With DFT (r2SCAN), we obtain for HfNbZn2 [#123] a product of resistivity and electron mean free path along the least favourable axis of 22.9 ×10⁻¹⁶ Ω m².